Simulation summary

compound	symmetry	theory	result
ZnPd3Tc4	P-6m2	r2SCAN meta-GGA	density 11.28 g/cm³; energy above competing phases 316 meV/atom; cohesive energy 4.77 eV/atom; states at Fermi level 0.62 per eV per atom
Mg6GeO8	Cmcm	HSE06 hybrid DFT	computed least direct gap 5.99 eV; density 3.94 g/cm³; energy above competing phases 31 meV/atom